corundum-type In₂O₃ (R3̄c, rhombohedral) by the RPA on the bulk modulus (on r2SCAN's orbitals) -> bulk modulus by the RPA 177 GPa [expt.: bulk modulus 215.1 GPa (hexagonal)]
La₂SbSn (Cmcm, orthorhombic) by the RPA on the bulk modulus (on r2SCAN's orbitals) -> bulk modulus by the RPA 62 GPa
C₃TaTc₂Zr₂ (I4/mmm, tetragonal) by the RPA on the bulk modulus (on r2SCAN's orbitals) -> bulk modulus by the RPA 269 GPa
CuHgPd₂ (P4/mmm, tetragonal) by the RPA on the bulk modulus (on r2SCAN's orbitals) -> bulk modulus by the RPA 156 GPa
Th3P4-type N₄Zr₃ by the RPA on the bulk modulus (on r2SCAN's orbitals) -> bulk modulus by the RPA 233 GPa [expt.: bulk modulus 224 GPa (cubic)]
B₆Ta₃Zr (Amm2, orthorhombic) by the RPA on the bulk modulus (on r2SCAN's orbitals) -> bulk modulus by the RPA 290 GPa
TaNbOs8 (C2) by the RPA on the bulk modulus (on r2SCAN's orbitals) -> bulk modulus by the RPA 360 GPa
AuMg (I4₁/amd, tetragonal) by the RPA on the bulk modulus (on r2SCAN's orbitals) -> bulk modulus by the RPA 91 GPa
CaHfLaO₆Sc (P2₁, monoclinic) by the RPA on the bulk modulus (on r2SCAN's orbitals) -> bulk modulus by the RPA 169 GPa
IrRh₄Zr (Cmmm, orthorhombic) by the RPA on the bulk modulus (on r2SCAN's orbitals) -> bulk modulus by the RPA 244 GPa
BNi₆Si₂ (P6̄2m, hexagonal) by the RPA on the bulk modulus (on r2SCAN's orbitals) -> bulk modulus by the RPA 202 GPa
AuCd₂Rh₃Y₂ (P4̄m2, tetragonal) by the RPA on the bulk modulus (on r2SCAN's orbitals) -> bulk modulus by the RPA 121 GPa
Tc4CN (P-6m2) by the RPA on the bulk modulus (on r2SCAN's orbitals) -> bulk modulus by the RPA 351 GPa
GePdSc₂ (P2₁/m, monoclinic) by the RPA on the bulk modulus (on r2SCAN's orbitals) -> bulk modulus by the RPA 104 GPa
B₆Nb (R3̄m, rhombohedral) by the RPA on the bulk modulus (on r2SCAN's orbitals) -> bulk modulus by the RPA 257 GPa
N₃RhTi₄ (P6₃/mmc, hexagonal) by the RPA on the bulk modulus (on r2SCAN's orbitals) -> bulk modulus by the RPA 248 GPa
ThScAu2InSn (P-4m2) by the RPA on the bulk modulus (on r2SCAN's orbitals) -> bulk modulus by the RPA 101 GPa
GeNaNbO₆Sr (R3, rhombohedral) by the RPA on the bulk modulus (on PBEsol's orbitals) -> bulk modulus by the RPA 182 GPa
moissanite-6H (CSi) by the RPA on the bulk modulus (on r2SCAN's orbitals) -> bulk modulus by the RPA 224 GPa [expt.: bulk modulus 216.5 GPa (6H, ultrasonic)]
Ta4W (I4/m) by the RPA on the bulk modulus (on r2SCAN's orbitals) -> bulk modulus by the RPA 219 GPa
Hf₂Si (I4/mcm, tetragonal) by the RPA on the bulk modulus (on r2SCAN's orbitals) -> bulk modulus by the RPA 152 GPa
C₃NNb₄ (P6₃/mmc, hexagonal) by the RPA on the bulk modulus (on r2SCAN's orbitals) -> bulk modulus by the RPA 310 GPa
B₁₂Co₂Ti₄V (Immm, orthorhombic) by the RPA on the bulk modulus (on r2SCAN's orbitals) -> bulk modulus by the RPA 262 GPa
BiNb₆Sb (Fmmm, orthorhombic) by the RPA on the bulk modulus (on r2SCAN's orbitals) -> bulk modulus by the RPA 156 GPa
NiP₂Zn (Cmcm, orthorhombic) by the RPA on the bulk modulus (on r2SCAN's orbitals) -> bulk modulus by the RPA 86 GPa
GeRe₄Tc₅ (Amm2, orthorhombic) by the RPA on the bulk modulus (on r2SCAN's orbitals) -> bulk modulus by the RPA 324 GPa
CuHg₂Pd₂Pt (P3m1, trigonal) by the RPA on the bulk modulus (on r2SCAN's orbitals) -> bulk modulus by the RPA 161 GPa
Rb2HfTaTe6 (Fm-3m) by the RPA on the bulk modulus (on r2SCAN's orbitals) -> bulk modulus by the RPA 49 GPa
MgCu (Pm-3m) by the RPA on the bulk modulus (on r2SCAN's orbitals) -> bulk modulus by the RPA 72 GPa
Mg2Rh5AlB2 (P4/mbm) by the RPA on the bulk modulus (on r2SCAN's orbitals) -> bulk modulus by the RPA 192 GPa
C₅HfW₄ (R3m, rhombohedral) by the RPA on the bulk modulus (on r2SCAN's orbitals) -> bulk modulus by the RPA 360 GPa
Cd₂CuNiZn₂ (C2/m, monoclinic) by the RPA on the bulk modulus (on r2SCAN's orbitals) -> bulk modulus by the RPA 109 GPa